First-principles data

| crystal | system | theory | Bader charge of reacting Co (TS) [e] | Bader charge of reacting C (TS) [e] |
|---|---|---|---|---|
| bare Au(111) surface | reaction CoCp(CO)2 → Co(C5H5)(CO)* + CO* (dissociative adsorption), 1.16 nm² cell | r2SCAN+rVV10 | 0.72 | 1.06 |